Computed values

At the r²SCAN level, hexagonal Sr2Au7Zn12 [P-6] shows a Bader partial charge averaged over Sr sites of 1.43 e, a Bader partial charge averaged over Au sites of -1.00 e and a Bader partial charge averaged over Zn sites of 0.35 e.